DFT results

DFT (LDA) gives La2Pt6Si (lanthanum platinum silicide) (No. 99) a calculated E_gap of 0.00 eV.
r2SCAN+rVV10 gives the (100) surface of Sm2SiO4(SeO4) (P-1) a surface energy σ of 0.67 J/m².
DFT-r2SCAN gives CsCeZnS3 (cesium cerium zinc sulfide) (No. 63) a magnetic moment of 0.00 μ_B/atom.
DFT-r2SCAN predicts that Hf4AsTe7 (P3m1) has a density of 7.52 g/cm^3, an energy relative to competing phases of 59 meV atom⁻¹, a cohesive energy of 4.60 eV/atom and a density of states at the Fermi energy of 0.23 per eV per atom.
DFT-r2SCAN gives Pb2ZnSeF4 (Imm2) a bulk modulus of 59 GPa.
DFT-r2SCAN gives the (110) surface of ScAgAl3 (Cmmm) a surface energy σ of 1.24 J/m².
DFT-r2SCAN predicts that Mn12Al14Pb3 (P4/mmm) has a bulk modulus of 72 GPa.
r2SCAN+rVV10 predicts that KTl3In4Te8 (potassium thallium indium telluride) (No. 89) has a formation energy per atom of -0.58 eV/atom.
r2SCAN+rVV10 gives a (11-20) slab of Ga3Si4S3 (No. 156) a surface energy σ of 1.18 J/m².
DFT-PBEsol gives K4Zr3Se6 (R-3m) (compare: mixture) a V_PBEsol of 26.75 Å3/atom and an E_form at the PBEsol level of -1.257 eV/atom.
DFT-r2SCAN gives the (100) surface of TiV2O7 (Pa-3) a surface energy σ of 0.39 J/m².
DFT-r2SCAN predicts that La2TiIrO6 (lanthanum titanium iridium oxide) (No. 14) has an atomic volume of 12.6 Å3/atom.
r2SCAN+rVV10 predicts that Ba3SbTe (No. 156) has a magnetic moment of 0.00 μ_B/atom.
RPBE gives a (211) slab of Mn-Pd-In compound MnPd4In (No. 10) an energy of oxygen adsorption with the revised Perdew–Burke–Ernzerhof (RPBE) functional of 0.74 eV.
DFT-r2SCAN gives Ba6Sr7Hg(O2)14 (P-1) an atomic volume of 15.6 Å3/atom.
DFT-r2SCAN predicts that Sc6Ni5 (Immm) has a bulk modulus of 99 GPa.